## Rh2Si on GaSb(001)
r2SCAN results
specific interface energy γ_i: 0.779 J m-2

## I4/mmm NbPd3(001) on Fm-3m Co2FeAl(100)
r2SCAN+rVV10 results
work of separation (WoS): 6.08 J m-2
minimum distance across the interface d_min: 2.58 Å
work function difference (NbPd3 minus Co2FeAl): 0.567 eV